DFT results

Cu2HgGeSeS3 (Cm) by r²SCAN+rVV10 -> volume 20.4 Å^3/atom
HfNi5 (F-43m) by r2SCAN -> fraction of the positive contribution to thermal expansion canceled by modes with negative Grüneisen parameters at room temperature (r2SCAN) 0.00 %, orientationally averaged coefficient of linear thermal expansion αL at room temperature from fully quasiharmonic r²SCAN calculations 10.9 10⁻⁶/K
SnNb2O6 (C2/c), gap: HSE06, wavelength: 589, thickness: 500 by r²SCAN with independent particles and HSE06's gap, at long wavelengths -> index of refraction n(λ → ∞) at the independent-particle level 2.43, long-wavelength birefringence in the independent-particle approximation 0.217
tetragonal SrMoO₄ by r²SCAN with independent particles and HSE06's gap, at 589 nm -> Δn at 589 nm (for hν < direct Eg) 0.047, real part of the refractive index at 589 nm (provided the direct gap exceeds the photon energy) 2.02
CoSn2 (I4/mcm) by r2SCAN -> E_f 0.11 eV/atom
AuAlSeS (I212121) by r2SCAN -> theoretical density 6.20 g cm⁻³, energy relative to competing phases 134 meV atom⁻¹, cohesive energy 3.76 eV/atom
chalcopyrite ZnGeP₂ (I-42d, no. 122), start: r²SCAN by GW (G0W0 from r²SCAN) -> computed Eg 1.98 eV; vs experiment: band gap 2.1 eV (chalcopyrite)
MgCdTeSe (R3m, no. 160) by r²SCAN's bands fitted to HSE06's (with spin-orbit coupling) -> band gap used in the calculation (HSE06 with spin-orbit coupling) 1.62 eV
corundum-type Mg4Ta2O9 (P-3c1) by HSE06 -> computed smallest valence-to-conduction band separation at the same k-point 6.03 eV, computed fundamental gap including spin–orbit effects 5.97 eV, theoretical density 6.20 g cm⁻³, energy relative to competing phases -28 meV atom⁻¹
BaCdGa₄O₈ (P-31m, no. 162) by HSEsol -> E_f -2.07 eV/atom
Sc₄Ni₇Si₆ (Im-3m, no. 229) by r2SCAN -> slope of wavenumber versus pressure for the highest mode at the Brillouin zone centre 3.99 cm⁻¹ per GPa, mode Grüneisen parameter γi for the highest zone-centre optical mode 1.48, pressure-induced shift rate of the highest-frequency Raman peak 3.00 cm⁻¹ per GPa, minimum Grüneisen parameter of zone-center modes above 50 cm⁻¹ 1.14, bulk modulus B under hydrostatic conditions 145 GPa, frequency of the highest optical mode at q = 0 neglecting LO–TO splitting 389 cm⁻¹
Zn₂TeS (I-42d, no. 122), temperature: 600, bands: hse06, carriers: holes, doping: 19 by AMSET without the carriers' screening of phonons (r²SCAN's bands fitted to HSE06's, with spin-orbit coupling) -> AMSET-calculated hole mobility μh at 600 K 13 cm²/Vs, AMSET hole mobility along the second-best axis at 600 K 11 cm²/Vs, ratio of POP to total scattering rate for holes in the pristine crystal at T = 600 K 96 %, intrinsic hole–polar-phonon scattering rate at 600 K 147.0 per ps, μh (p = 10¹⁹ cm⁻³, 600 K, AMSET) 11 cm²/Vs, AMSET electrical conductivity at 600 K for a hole concentration of 10¹⁹ cm⁻³ 18 S/cm